First-principles data

compound  space group  case  functional  result
Ta5Nb5C2N3  P3m1  W substituting for Ta (site 1 of 5), 20% W  rMGGAC  density of states N(E) averaged over approximately E_F ± 0.4 eV 0.389 states/eV per atom
Mo2S3Se5Ta2  P3m1, No. 156  neutral S antisite on the Se site (site 1 of 5), 48-atom host supercell  TM  density of states N(E) averaged over approximately E_F ± 0.4 eV 0.364 states/eV per atom
Pd3Nb6S16Br2  Cm  close pair  OFR2  density of states N(E) averaged over approximately E_F ± 0.4 eV 0.224 states/eV per atom
Br3ClMgRb2(100)  Immm, No. 71  t_film = 7.5 Å  PET-OMAD-S (machine-learned potential)  surface energy 0.20 J/m^2